{"formula": "GeTiO4", "sg": "Cmmm, No. 65", "case": "Nb at the Ti position (Nb_{Ti}), substitution level 1/4", "xc": "PBE", "a-axis lattice constant [Å]": 6.529, "unit cell dimension b [Å]": 6.532, "cell parameter along the c axis [Å]": 2.939, "average distance from the dopant site to its 6 nearest neighbors [Å]": 1.998, "volume change per atom [%]": 1.883}
{"formula": "γ-trisilicon tetranitride", "xc": "PBEsol", "a-axis lattice constant [Å]": 7.766, "observed": "a = 7.734 Å (γ (cubic spinel), synchrotron radiation)"}
{"formula": "Li3Zn", "sg": "Fm-3m, No. 225", "case": "As at the Zn position (As_{Zn}), substitution level 1/8", "xc": "r2SCAN", "remark": "doubtful", "a-axis lattice constant [Å]": 6.321, "average distance from the dopant site to its 8 nearest neighbors [Å]": 2.624, "volume change per atom [%]": -1.327}
{"formula": "SiGe", "sg": "Cmc21", "xc": "PBEsol", "a-axis lattice constant [Å]": 3.901, "unit cell dimension b [Å]": 6.754, "cell parameter along the c axis [Å]": 6.443, "volumetric mass density [g/cm3]": 3.941, "average nearest-neighbor distance [Å]": 2.393, "mean separation ⟨d⟩ between germanium and its 4 closest neighbors [Å]": 2.398}
{"formula": "In7As6Sb", "sg": "R3m, No. 160", "xc": "PBEsol", "a-axis lattice constant [Å]": 4.349, "cell parameter along the c axis [Å]": 74.59}
{"formula": "W4Se5Te3", "sg": "Pm, No. 6", "xc": "rVV10", "a-axis lattice constant [Å]": 5.940, "unit cell dimension b [Å]": 3.442, "cell parameter along the c axis [Å]": 13.74}
{"formula": "indium metal", "sg": "P63/mmc, No. 194", "xc": "PBEsol", "a-axis lattice constant [Å]": 3.287, "cell parameter along the c axis [Å]": 10.80, "volumetric mass density [g/cm3]": 7.545, "average nearest-neighbor distance [Å]": 3.287, "shortest interatomic contact [Å]": 3.287, "observed": "In (A6, I4/mmm): density 7.31 g/cm³ (298 K)"}
{"formula": "AlGaNP", "sg": "R3m", "xc": "PBEsol", "a-axis lattice constant [Å]": 3.507, "cell parameter along the c axis [Å]": 17.40}